Computed values

Compound; Symmetry; Case; Theory; Remark; a_iso(⁶⁷Zn) [MHz]; Axial component (A∥ − A_iso)/2 of the ⁶⁷Zn hyperfine tensor [MHz]
wurtzite ZnO; P63mc; Ni on Zn's site, charge +1, spin 3/2, about C3v symmetry, nucleus: Zn with 4 O at 1.95 to 2.04 Å, 3.22 Å from the atom with the most spin, mean of 3 alike; hybrid DFT (HSE06); the isotropic part lacks core polarization; -0.85; 0.20
InGaZnO4; #10; Mg–O defect pair (Mg(Zn)–O(i)), Ga and Zn ordered in rows, charge +1, spin 1/2, about Cs symmetry, nucleus: Zn with 4 O at 1.98 to 2.00 Å, 3.08 Å from the atom with the most spin, mean of 2 alike; hybrid DFT (HSE06); the isotropic part lacks core polarization; -0.58; 0.10